According to r²SCAN+rVV10, HgBiO2Cl (space group P2_1/m) has an energy cost of exfoliation per unit area (ΔE_exf) of 42.0 meV/Å^2, a layer exfoliation energy (ΔE_exf) of 134 meV per atom, a rigid-layer exfoliation energy of 55.9 meV/Å^2 and an ionisation energy I of the free-standing layer of 6.74 eV. At the r²SCAN+rVV10 level, RbHC4O4Cl6 (space group C2/c) shows an energy cost of exfoliation per unit area (ΔE_exf) of 12.2 meV/Å^2, a layer exfoliation energy (ΔE_exf) of 23 meV per atom, an ionisation energy I of the free-standing layer of 7.38 eV, a monolayer electron affinity of 2.63 eV and a single-layer thickness (outermost atoms, center to center) of 8.16 Å. At the r²SCAN+rVV10 level, CuTe (space group P4/nmm) shows an energy cost of exfoliation per unit area (ΔE_exf) of 21.8 meV/Å^2, a layer exfoliation energy (ΔE_exf) of 79 meV per atom, a density of states D(E_F) of the free-standing layer of 0.40 per eV per atom, a monolayer work function of 5.02 eV and a single-layer thickness (outermost atoms, center to center) of 3.67 Å. At the r²SCAN+rVV10 level, AgHg2O5N (space group Pnma) shows an energy cost of exfoliation per unit area (ΔE_exf) of 38.6 meV/Å^2, a layer exfoliation energy (ΔE_exf) of 179 meV per atom and an ionisation energy I of the free-standing layer of 5.60 eV. According to r²SCAN+rVV10, As4Se2S3 (space group C2/c) has an energy cost of exfoliation per unit area (ΔE_exf) of 18.8 meV/Å^2, a layer exfoliation energy (ΔE_exf) of 86 meV per atom, an ionisation energy I of the free-standing layer of 5.01 eV and a monolayer electron affinity of 3.91 eV. At the r²SCAN+rVV10 level, Tl2CN2 (space group P-1) shows an energy cost of exfoliation per unit area (ΔE_exf) of 21.7 meV/Å^2, a layer exfoliation energy (ΔE_exf) of 77 meV per atom, an ionisation energy I of the free-standing layer of 4.79 eV and a monolayer electron affinity of 2.50 eV. According to r²SCAN+rVV10, InSe3 (space group P1) has an energy cost of exfoliation per unit area (ΔE_exf) of 17.8 meV/Å^2, a layer exfoliation energy (ΔE_exf) of 80 meV per atom, a vacuum level difference between the two sides of the monolayer of 0.08 eV and a single-layer thickness (outermost atoms, center to center) of 4.63 Å. According to r²SCAN+rVV10, SrBi2Te4 (space group R-3m) has an energy cost of exfoliation per unit area (ΔE_exf) of 18.2 meV/Å^2, a layer exfoliation energy (ΔE_exf) of 45 meV per atom and an ionisation energy I of the free-standing layer of 5.84 eV. At the r²SCAN+rVV10 level, Nd(NH2SO3)3·2H2O (space group P-1) (remark: 4f levels left out) shows an energy cost of exfoliation per unit area (ΔE_exf) of 30.7 meV/Å^2, a layer exfoliation energy (ΔE_exf) of 39 meV per atom, a rigid-layer exfoliation energy of 38.5 meV/Å^2 and an ionisation energy I of the free-standing layer of 7.09 eV. At the r²SCAN+rVV10 level, InAuTe2 (space group Pccm) shows an energy cost of exfoliation per unit area (ΔE_exf) of 18.8 meV/Å^2, a layer exfoliation energy (ΔE_exf) of 121 meV per atom and an exfoliation energy relative to a lower-energy bulk stacking of 20.9 meV/Å^2. According to r²SCAN+rVV10, AgSeF5 (space group Pnma) has an energy cost of exfoliation per unit area (ΔE_exf) of 19.1 meV/Å^2, a layer exfoliation energy (ΔE_exf) of 33 meV per atom, an ionisation energy I of the free-standing layer of 7.28 eV, a monolayer electron affinity of 3.73 eV and a single-layer thickness (outermost atoms, center to center) of 6.42 Å. According to r²SCAN+rVV10, Cd2MgBr6 (space group C2/m) has an energy cost of exfoliation per unit area (ΔE_exf) of 12.0 meV/Å^2, a layer exfoliation energy (ΔE_exf) of 54 meV per atom, an ionisation energy I of the free-standing layer of 7.54 eV and a monolayer electron affinity of 3.43 eV.